Simulation summary

Crystal & Symmetry & System & Functional & Result \\
\hline
monoclinic Mg5YAg6 & P2/m & - & DFT (r2SCAN) & ΔE_f -0.21 eV atom⁻¹ \\
monoclinic Hg2InSe & C2/m & (010) face, 10.2 Å film & HSEsol & E_vac − E_VBM 4.69 eV \\
Pt2Te3 & R-3m & - & DFT-PBEsol & DOS near E_F (about ±0.4 eV) 0.316 states/eV per atom \\
tetragonal Co4Pt5Cu & P4/mmm & - & DFT (r2SCAN) & average volume per atom 13.4 Å3/atom \\